Computed values

Calculations on the (100) surface of In2SeS (space group P2/m) (18.5 Å film) with optPBE-vdW yield a calculated band gap of 0.0 eV. With r2SCAN, we obtain for Ga-site Cr (Cr_Ga) in chalcopyrite GaCuTe2 (space group I-42d, No. 122) (on 1 of 10 sublattice sites) a substitution energy of 0.9 eV. With r2SCAN+SOC, we obtain for the (100) surface of Ir2SrSi2 (space group I4/mmm, No. 139) (16.4 Å thick) a calculated band gap of 0.0 eV. With PET-OMat-S (machine-learned potential), we obtain for CdCaBaAs2 (space group Cmc21, No. 36) a volume of 29 Å³ per atom. With PET-OMat-S (machine-learned potential), we obtain for a neutral vacancy on the In sublattice (V_In) in In2ZnLaMg (space group I-4m2, No. 119) (25-atom host supercell, chemical potentials taken from the elemental phases) a formation energy of 0.4 eV. With revTPSS, we obtain for Al5P2As2Sb (space group R3m, No. 160) a hole mass (harmonic mean over directions) of 0.291 m_e. With PBEsol+DMFT, we obtain for the (110) surface of AlRuMnTi (space group F-43m, No. 216) (4.2 Å thick) a largest lasting moment of a d shell in the paramagnet of 2.901 μB and a largest instantaneous moment of a d shell of 3.199 μB. With HSE12, we obtain for HfAuIn (space group I4/mmm) a density of states within about 0.2 eV of the Fermi level of 0.194 states/eV per atom. With optB88-vdW, we obtain for a neutral vacancy on the O sublattice (v_O) (site 4 of 5) in MnVCa2O7 (space group Cm, No. 8) (33-atom supercell) a net spin moment of the cell of 8 μB and a largest spin moment on one atom of 2.554 μB. Calculations on a neutral Pt vacancy in Ba2PtSi (space group R3m) (28-atom cell) with r2SCAN yield a density of states within about 0.4 eV of the Fermi level of 0.740 states/eV per atom. Calculations on the (001) surface of layered perovskite TiSr2O4 (6.3 Å thick) with HSEsol yield a calculated smallest direct gap of 3.532 eV. With HSE06, we obtain for a neutral vacancy on the N sublattice (V_N) (next to 2 Ge and 2 Sn) in Sn2Ge3SiN8 (space group Imm2, No. 44) (28-atom supercell) a calculated widest gap near the Fermi level of 0.651 eV and a calculated gap between filled and empty levels of 0.000 eV. Calculations on SnInAg2Au (space group Fmm2, No. 42) with RPA@r2SCAN (remark: doubtful: the cell and its end members may not have kept one structure) yield an energy of mixing from AuAg2In2 and AuAg2Sn2 in the I4mm structure of 25.88 meV/atom. Calculations on the (0001) surface of AgPt2Mg4 (space group R-3m, No. 166) (14.2 Å thick) with r2SCAN+SOC yield a work function of 3.2 eV. With r2SCAN, we obtain for the (110) surface of InLa3Mg2 (space group P4/mmm, No. 123) (5.5 Å thick) a surface energy of 0.8 J/m². With optB88-vdW, we obtain for a 2D sheet of MoWSe2Te2 (space group Cm, No. 8) (1-layer-thick film) a mean electron effective mass of 0.50 electron masses.